Simulation summary

formula & space group & case & theory & density of states within about 0.4 eV of the Fermi energy [states/eV per atom] \\
\hline
Cu₃La₃Ni & P1̄ & copper-site platinum (next to 2 Cu), substituted fraction x = 1/12 & HSE06 & 0.570 \\
CuPd₂Sc & P4/mmm & palladium-site cadmium, substituted fraction x = 1/16 & r2SCAN & 0.471 \\